Computed values

| Crystal | Space group | Case | Functional | Remark | Lattice thermal conductivity along the most conductive direction at 100 K (BTE, r2SCAN+U) [W/(m K)] | κl,avg (100 K, isotopically pure, BTE, r²SCAN+U) [W/(m K)] | r2SCAN+U phonon thermal conductivity in the a direction at 100 K from Boltzmann transport theory [W/(m K)] | Lattice thermal conductivity along the b axis at 100 K (BTE, r2SCAN+U) [W/(m K)] | Phonon thermal conductivity in the c direction at 100 K from the BTE with r2SCAN+U force constants [W/(m K)] |
|---|---|---|---|---|---|---|---|---|---|
| K4Fe(P3O9)2·4H2O | P-1, #2 | temperature: 100 | r2SCAN+U | without scattering by spins | 1.74 | 1.50 | 1.49 | 1.40 | 1.63 |